DFT results

Y3ScO6 in Ia-3, temperature: 600
functional: r2SCAN
lattice thermal conductivity along c at 600 K by the Boltzmann equation in r2SCAN: 4.49 W/(m K)

cubic aluminium antimonide in F4̄3m, temperature: 600
functional: r2SCAN+rVV10
lattice thermal conductivity along c at 600 K by the Boltzmann equation in r2SCAN: 22.84 W/(m K)